Crystal  Space group  System  Functional  Remark  Result  observed
Nb2Ag  I4/mcm  -  r2SCAN+D3(BJ)-ATM  doubtful: the average over energy may be far from the value at the Fermi level itself, and can even change the other way  D(E) averaged from about 0.2 eV below to about 0.2 eV above E_F 1.088 states/eV per atom  -
ZrSn2SSe5  P3m1  -  hybrid DFT (HSE06)  doubtful: it includes the strain energy of another functional's geometry  enthalpy of formation -0.80 eV/atom  -
RuPtO4  Cmmm  (001) in-plane biaxial strain of +2.4%, no out-of-plane cell relaxation  SevenNet-0 (machine-learned potential)  without LO-TO splitting  highest Γ-point phonon frequency 577 cm^-1  -
chalcopyrite CuGaSe2  I-42d  -  DFT (r2SCAN)  -  enthalpy of formation -0.58 eV/atom  formation enthalpy -316.6 kJ/mol
scheelite-type CaWO4  -  under +2.25% shear between [110] and [001]  DFT-LDA  -  computed electronic band gap 4.04 eV  -
Ti3Si4C7  R3m  -  r2SCAN+SOC  doubtful: it includes the strain energy of another functional's geometry  enthalpy of formation -0.27 eV/atom  -
ScZrTe  P4/nmm  -  DFT (PBEsol)  -  enthalpy of formation -0.82 eV/atom  -
Pb2Sn2Se2STe  Cm  -  hybrid DFT (HSE06)  -  lattice parameter along the a axis 14.43 angstrom; b lattice parameter 4.324 angstrom; c 7.613 angstrom; crystallographic density D_x 6.898 g/cm3; ⟨d_NN⟩ 2.901 angstrom; conventional unit cell angle β 100.7 °  -